First-principles data

formula  symmetry  case  method  remark  result
TiCu  P-6m2  (0001) plane strained biaxially by -2.4%, remaining dimensions unchanged  EAM (force field)  doubtful: it relaxed to a cell whose proportions differ from the given one's by over 8%  strain energy per atom 13.39 meV per atom; mean in-plane stress (negative in compression) -6.271 GPa
tetragonal PbTiO3  P4mm  ε_biax = -0.8% in the (001) plane  revTPSS  -  strain energy per atom 1.604 meV per atom; mean in-plane stress (negative in compression) -2.277 GPa
SnSi3  Fmm2  +3% [001] uniaxial strain, lateral dimensions fixed  DFT (LDA)  -  strain energy per atom 7.982 meV per atom; tension-positive uniaxial stress 3.541 GPa
WMoGe2Si2  Cm  ε_biax = +2% in the (001) plane  PET-OMat-S (machine-learned potential)  -  strain energy per atom 15.22 meV per atom; mean in-plane stress (negative in compression) 8.037 GPa